Calculated properties

silicon in place of an zirconium atom in amorphous Ru50Zr50 (averaged over sites) was studied in r²SCAN (remark: this method missed its lab check; a learned potential made the glass; only 1 site gave a value; sites were chosen for an easy hop of the host's atom), where its vacancy-mechanism activation energy referenced to Zr self-diffusion, ΔE_m − E_b with E_b positive for attraction equals -0.09 eV.